Simulation summary

At the GGA-PBEsol level, the band of the skeletal bend at CH bonded to two C and Ru (mixed with the bend of CH bonded to two C and Ru; skeletal bend at Ru bonded to five C and two O; one mode per cell) at the reacting site before the step O-H* + O-Ru(C5H5)* → (O)2Ru* + CpH (earlier: RuCp2 binds at O-H and loses Cp as CpH) on a-SiO₂ surface at a coverage of 4.1 OH/nm² (computational cell 1.5 nm² in area) (remark: not checked against measurements; one small patch, and a learned potential made the glass) shows an IR intensity per cell with the field normal to the surface of 0.4 km/mol.